DFT results

Ba8CuAu3 (C2/m) by r²SCAN => mean distance from Cu to its 8 nearest neighbours 3.413 Å, mean distance from Au to its 8 nearest neighbours 3.420 Å
Bi<sub>3</sub>Au<sub>2</sub>CuCa<sub>6</sub> (Immm) by r²SCAN => mean distance from Cu to its 8 nearest neighbours 3.281 Å